Calculated properties

We ran r2SCAN on a defect pair of a substitutional platinum atom and the hydrogen interstitial in Si (charge +1, Cs symmetry, atom: the defect's H, with 1 Pt and 1 Si as neighbours) (remark: the structure may be metastable in r2SCAN; may depend on the cell's size and k-points) and found that its largest wavenumber from the one-atom partial Hessian (rest of the lattice frozen) is 1765 cm-1, its Einstein wavenumber along the intermediate principal axis (all other atoms fixed) is 889 cm-1 and its Einstein wavenumber along the softest principal axis (all other atoms fixed) is 422 cm-1.

We ran r2SCAN on substitutional boron on the silicon site in 4H-SiC (4H polytype, charge -1, C3v symmetry, atom: the defect's B, with 4 C as neighbours) and found that its largest wavenumber from the one-atom partial Hessian (rest of the lattice frozen) is 620 cm-1, its Einstein wavenumber along the intermediate principal axis (all other atoms fixed) is 617 cm-1 and its Einstein wavenumber along the softest principal axis (all other atoms fixed) is 602 cm-1.

When a defect pair of substitutional magnesium on the silicon site and substitutional magnesium on the silicon site in β-Si3N4 (charge -2, C1 symmetry, atom: the defect's Mg, with 4 N as neighbours) is calculated with r2SCAN (remark: the defect has a further local mode, which wasn't calculated; further local modes may be missing), the largest wavenumber from the one-atom partial Hessian (rest of the lattice frozen) is 528 cm-1, the Einstein wavenumber along the intermediate principal axis (all other atoms fixed) is 455 cm-1 and the Einstein wavenumber along the softest principal axis (all other atoms fixed) is 359 cm-1.

When a defect pair of substitutional nitrogen on the oxygen site and substitutional sulfur on the oxygen site in alpha-quartz SiO2 (charge 0, C1 symmetry, atom: the defect's N, with 2 Si as neighbours) is calculated with RPBE at r2SCAN's lattice, the largest wavenumber from the one-atom partial Hessian (rest of the lattice frozen) is 993 cm-1.

We ran r2SCAN on substitutional phosphorus on the oxygen site in m-HfO2 (charge -1, at a 3-fold site of O, C1 symmetry, atom: the defect's P, with 4 Hf and 7 O as neighbours) and found that its largest wavenumber from the one-atom partial Hessian (rest of the lattice frozen) is 529 cm-1, its Einstein wavenumber along the intermediate principal axis (all other atoms fixed) is 325 cm-1 and its Einstein wavenumber along the softest principal axis (all other atoms fixed) is 285 cm-1.